{"formula": "Sr₂Pd₄BiSb", "sg": "C2/c", "xc": "r²SCAN+SOC", "remark": "doubtful: it includes the strain energy of another functional's geometry", "energy of mixing from SrPd2Bi and SrPd2Sb in the Pmmn structure [meV/atom]": -0.845}